Calculated properties

compound	symmetry	case	functional	remark	result
a-InGaZnO4 (cooling rate 3 K/ps)	-	metal with a share of the trapped electrons at interstitial H (charge -1; with two electrons trapped on metals)	HSE06 ΔSCF on r²SCAN geometries	not checked against measurements; a learned potential made the glass; without the cell's charged background, about 0.2 eV higher per unit of positive charge; most sites may ionize in a larger cell; some sites aren't minima in HSE06; most sites include a lasting rearrangement of the glass; most sites are probably less stable than at charge +1	In 3d BE shift vs. the defect-free film's In mean (average of 33 In sites) -0.58 eV; min. ΔBE(In 3d) (33 In sites, vs. mean In BE of the defect-free film) -1.46 eV; maximum ΔEB(In 3d) over 33 In-occupied sites, referenced to the mean for In in the defect-free film -0.08 eV; average In 3d binding energy shift of the 8 In atoms coordinated by 3 O, with respect to the In average in the defect-free film -0.66 eV; average In 3d binding energy shift of the 18 In atoms coordinated by 4 O, with respect to the In average in the defect-free film -0.50 eV; average In 3d binding energy shift of the 7 In atoms coordinated by 5 O, with respect to the In average in the defect-free film -0.71 eV
GaN	-	point defect Rh(i), charge 0, spin 1/2, about C1 symmetry, nucleus: N with 3 Ga at 1.85 to 2.10 Å and 1 Rh at 1.92 Å, 1.92 Å from the atom with the most spin	r²SCAN on HSE06 geometries	-	N↑ − N↓ in the atom's Voronoi cell 0.261 electrons
hexagonal TaN	P-6m2	vacancy-mediated Fe diffusion, substitutional on the Ta site, paired with V_Ta	r²SCAN	-	Bader charge of Fe in the lowest-energy configuration 0.83 e; magnetic moment of the iron atom in the minimum-energy configuration 2.86 Bohr magnetons; ΔV_rel (ground state) -6.8 Å³; nearest iron-nitrogen separation in the lowest-energy state 2.26 Å; nearest iron-tantalum separation in the lowest-energy state 2.80 Å
hexagonal NbN	P-6m2	Cl hopping between interstitial positions, kick-out configuration with Cl in place of N at the energy minimum, transport along the fastest axis [001], 1 bar Cl2 atmosphere, hypothetical dilute solution with no compound forming	RPBE + harmonic transition-state theory on rescaled r²SCAN geometries and vibrations	not checked against measurements; the small cell strains the interstitial, raising its energy; the small cell strains the saddle, raising its energy; a lower path may have been missed; reaching this path from the most stable site may cost more	log10 permeability in atoms/(m·s) at 100 °C -136.3; log10 permeability in atoms/(m·s) at 400 °C -67.7; log10 permeability in atoms/(m·s) at 800 °C -35.8
amorphous multicomponent oxide with In, Ga and Zn cations in a mole ratio of 2:3:1	-	O atom (bonded to 1 In, 1 Ga and 2 Zn; 2.62 Å from the defect) at interstitial H (charge +1; as a hydroxyl; nearest metals Ga at 2.5 Å, In at 2.6 Å, Zn at 2.7 Å, In at 2.8 Å and Ga at 2.8 Å)	LAK on r²SCAN geometries	such values missed their lab check; a learned potential made the glass	C_Q(¹⁷O) 1.95 MHz
gaseous ZrCp2Cl2	-	name: dichlorobis(cyclopentadienyl)zirconium	binary-encounter-Bethe (BEB) theory on G0W0 levels//ωB97X-D3(BJ)	not checked against measurements	total electron ionization cross section at 10 eV 0.465 Å²; total electron ionization cross section at 12 eV 2.36 Å²; total electron ionization cross section at 15 eV 6.83 Å²; total electron ionization cross section at 20 eV 14.7 Å²; total electron ionization cross section at 30 eV 25.6 Å²; total electron ionization cross section at 50 eV 34.1 Å²
amorphous indium gallium oxide with an atomic In:Ga ratio of 2:1	-	O atom (neighbours Ga at 1.92 Å (which has 5 O), Ga at 1.94 Å (4 O), In at 2.06 Å (5 O)), pristine structure from quench run 5, 1 eV line broadening, absolute energy scale set by the measured peak of ZnO	r²SCAN with half a core hole	not checked against measurements; a learned potential made the glass	oxygen K-edge photoabsorption cross section at peak 1 of 2 1.13 Mb; absolute height of the 2nd of 2 peaks in the oxygen K-edge absorption spectrum 1.03 Mb
HfZrO4	Pc	point defect W(Hf), polar orthorhombic phase, Hf and Zr in alternate (001) planes, charge -1, spin 3/2, about C1 symmetry, nucleus: Zr with 7 O at 2.05 to 2.29 Å, 3.42 Å from the atom with the most spin	DD-PBE0 on HSE06 geometries	hardly checked against measurements for such a metal; the isotropic part is numerically unsure by about 3 MHz; the isotropic part lacks core polarization	⁹¹Zr Fermi contact term A_iso -4.54 MHz